Q: What does CCSD(T)//ωB97X-D3(BJ) give for the gas-phase dissociative electron attachment e⁻ + i-Si4H10 → SiH(SiH3)2 + SiH3⁻ (remark: not checked against measurements)?
A: The minimum energy thermochemically required for the reaction at 0 K is 1.77 eV.

Task: estimate the ωB97M-V//ωB97X-D3(BJ) result for the process e⁻ + Co(CO)(NO)(PH₃) → Co(NO)(PH₃)⁻ + CO (DEA, gas phase) (remark: not checked against measurements; unsure, as CCSD(T) disagrees; spin-contaminated).
Answer: minimum energy thermochemically required for the reaction at 0 K 0.76 eV

Q: What does CCSD(T)//ωB97X-D3(BJ) give for the process HCS(g) + e⁻ → CH(g) + S⁺(g) + 2e⁻ (remark: not checked against measurements)?
A: The minimum energy thermochemically required for the reaction at 0 K is 16.18 eV.

Task: estimate the PBE0-D3(BJ)//ωB97X-D3(BJ) result for the gas-phase dissociative electron attachment e⁻ + Mg(NH2)(NEtMe) → Mg(NEtMe) + NH2⁻ (remark: not checked against measurements).
Answer: minimum energy thermochemically required for the reaction at 0 K 2.86 eV

Task: estimate the r2SCAN-D4//ωB97X-D3(BJ) result for the gas-phase dissociative ionization e⁻ + Cu(nacnac)(PH3) → Cu(nacnac)⁺ + PH3 + 2 e⁻ (nacnac: N,N'-dimethyl-2,4-pentanediiminato) (remark: not checked against measurements).
Answer: minimum energy thermochemically required for the reaction at 0 K 7.99 eV

Q: What does PBE0-D3(BJ)//ωB97X-D3(BJ) give for the gas-phase dissociative electron attachment e⁻ + In(C5Me5)Me2 → InMe2⁻ + C5Me5 (remark: not checked against measurements)?
A: The minimum energy thermochemically required for the reaction at 0 K is 1.03 eV.

Q: What does B2GP-PLYP-D3(BJ)//ωB97X-D3(BJ) give for dissociative electron attachment to gas-phase PH(CF₃) yielding P(CF₃)⁻ + H (remark: not checked against measurements)?
A: The minimum energy thermochemically required for the reaction at 0 K is 1.44 eV.

Task: estimate the ωB97M-V//ωB97X-D3(BJ) result for the gas-phase dissociative electron attachment e⁻ + TaCl4(OPh) → TaCl4⁻ + OPh (remark: not checked against measurements; a ground state's spin is unsure).
Answer: minimum energy thermochemically required for the reaction at 0 K 1.24 eV

Q: What does ωB97M-V//ωB97X-D3(BJ) give for the gas-phase DEA reaction GaFCl₂ + e⁻ → GaFCl + Cl⁻ (remark: not checked against measurements)?
A: The minimum energy thermochemically required for the reaction at 0 K is 0.52 eV.

Q: What does PBE0-D3(BJ)//ωB97X-D3(BJ) give for the gas-phase dissociative electron attachment e⁻ + AlCl2(NHMe) → AlCl(NHMe) + Cl⁻ (remark: not checked against measurements)?
A: The minimum energy thermochemically required for the reaction at 0 K is 1.44 eV.

Task: estimate the PBE0-D3(BJ)//ωB97X-D3(BJ) result for the gas-phase dissociative electron attachment e⁻ + GeHBr2 → GeHBr + Br⁻ (remark: not checked against measurements).
Answer: minimum energy thermochemically required for the reaction at 0 K -1.10 eV

Q: What does B2GP-PLYP-D3(BJ)//ωB97X-D3(BJ) give for O⁻ formation from gaseous HCHO by electron-induced ion-pair dissociation, leaving CH₂⁺ (remark: not checked against measurements)?
A: The minimum energy thermochemically required for the reaction at 0 K is 16.43 eV.

Q: What does B2GP-PLYP-D3(BJ)//ωB97X-D3(BJ) give for the gas-phase dissociative ionization e⁻ + HfCl2(NMe2) → HfCl(NMe2) + Cl⁺ + 2 e⁻ (remark: not checked against measurements; the spin-orbit correction may lower a closed shell slightly too much)?
A: The minimum energy thermochemically required for the reaction at 0 K is 18.10 eV.

Q: What does ωB97M-V//ωB97X-D3(BJ) give for dissociative electron ionisation of an isolated AlCl(NCO) molecule into AlCl⁺, neutral NCO and 2 outgoing electrons (remark: not checked against measurements)?
A: The minimum energy thermochemically required for the reaction at 0 K is 12.23 eV.

Task: estimate the PBE0-D3(BJ)//ωB97X-D3(BJ) result for the gas-phase DEA reaction NiHF + e⁻ → NiH + F⁻ (remark: not checked against measurements).
Answer: minimum energy thermochemically required for the reaction at 0 K 1.06 eV

Q: What does PBE0-D3(BJ)//ωB97X-D3(BJ) give for the gas-phase dissociative electron attachment e⁻ + LaH(vinyl)2 → LaH(vinyl) + C2H3⁻ (remark: not checked against measurements)?
A: The minimum energy thermochemically required for the reaction at 0 K is 2.72 eV.

Task: estimate the ωB97M-V//ωB97X-D3(BJ) result for the gas-phase DEA reaction FCN + e⁻ → CN + F⁻ (parent molecule: cyanogen fluoride) (remark: not checked against measurements).
Answer: minimum energy thermochemically required for the reaction at 0 K 2.17 eV

Q: What does CCSD(T)//ωB97X-D3(BJ) give for the gas-phase dissociative electron attachment e⁻ + AlBr3(SMe2) → AlBr3⁻ + Me2S (remark: not checked against measurements)?
A: The minimum energy thermochemically required for the reaction at 0 K is -0.28 eV.

Q: What does PBE0-D3(BJ)//ωB97X-D3(BJ) give for the process e⁻ + IrF₃(OH) → IrF₃⁻ + OH (DEA, gas phase) (remark: not checked against measurements; a ground state's spin is unsure)?
A: The minimum energy thermochemically required for the reaction at 0 K is 0.44 eV.

Task: estimate the CCSD(T)//ωB97X-D3(BJ) result for the electron-impact fragmentation of CuCl(N₂) gas into the anion CuCl⁻ and the cation N₂⁺ (remark: not checked against measurements).
Answer: minimum energy thermochemically required for the reaction at 0 K 15.42 eV

Q: What does B2GP-PLYP-D3(BJ)//ωB97X-D3(BJ) give for the gas-phase dissociative ionization e⁻ + SeMe(NCO) → SeMe⁺ + NCO + 2 e⁻ (remark: not checked against measurements)?
A: The minimum energy thermochemically required for the reaction at 0 K is 11.49 eV.

Task: estimate the ωB97M-V//ωB97X-D3(BJ) result for the gas-phase ion-pair formation e⁻ + EtCOMe → CH3CH2CO⁺ + CH3⁻ + e⁻ (parent molecule: 2-butanone) (remark: not checked against measurements).
Answer: minimum energy thermochemically required for the reaction at 0 K 10.26 eV

Q: What does CCSD(T)//ωB97X-D3(BJ) give for the process AsOBr₃(g) + e⁻ → AsBr₃(g) + O⁺(g) + 2e⁻ (remark: not checked against measurements)?
A: The minimum energy thermochemically required for the reaction at 0 K is 16.65 eV.

Q: What does ωB97M-V//ωB97X-D3(BJ) give for the gas-phase dissociative electron attachment e⁻ + SiFCl2Br → SiCl2Br + F⁻ (remark: not checked against measurements)?
A: The minimum energy thermochemically required for the reaction at 0 K is 3.23 eV.

Q: What does r2SCAN-D4//ωB97X-D3(BJ) give for the gas-phase ion-pair process e⁻ + Hf(SH)₄ → Hf(SH)₃⁺ + SH⁻ + e⁻ (remark: not checked against measurements)?
A: The minimum energy thermochemically required for the reaction at 0 K is 8.83 eV.

Q: What does CCSD(T)//ωB97X-D3(BJ) give for the gas-phase dissociative ionization e⁻ + GeHMe2Cl → GeHMe2 + Cl⁺ + 2 e⁻ (remark: not checked against measurements)?
A: The minimum energy thermochemically required for the reaction at 0 K is 17.28 eV.

Task: estimate the r2SCAN-D4//ωB97X-D3(BJ) result for the gas-phase dissociative electron attachment e⁻ + MoCp(NH2)2 → Mo(NH2)2⁻ + Cp (remark: not checked against measurements; a ground state's spin is unsure).
Answer: minimum energy thermochemically required for the reaction at 0 K 2.99 eV

Task: estimate the CCSD(T)//ωB97X-D3(BJ) result for e + PtBr₂(CO) → Br + PtBr(CO)+ + 2e (dissociative ionization, gas phase) (remark: not checked against measurements).
Answer: minimum energy thermochemically required for the reaction at 0 K 11.69 eV

Task: estimate the r2SCAN-D4//ωB97X-D3(BJ) result for dissociative electron attachment to gas-phase AsO₂Cl yielding AsO₂⁻ + Cl (remark: not checked against measurements).
Answer: minimum energy thermochemically required for the reaction at 0 K -0.71 eV

Task: estimate the ωB97M-V//ωB97X-D3(BJ) result for the gas-phase DEA reaction RhOBr + e⁻ → RhO + Br⁻ (remark: not checked against measurements).
Answer: minimum energy thermochemically required for the reaction at 0 K -0.59 eV

Q: What does CCSD(T)//ωB97X-D3(BJ) give for the gas-phase dissociative ionization e⁻ + SiF3(SMe) → SiF3 + SMe⁺ + 2 e⁻ (remark: not checked against measurements)?
A: The minimum energy thermochemically required for the reaction at 0 K is 13.24 eV.

Q: What does PBE0-D3(BJ)//ωB97X-D3(BJ) give for the gas-phase dissociative ionization e⁻ + Se(tBu)Cl → SeCl + tBu⁺ + 2 e⁻ (remark: not checked against measurements)?
A: The minimum energy thermochemically required for the reaction at 0 K is 9.16 eV.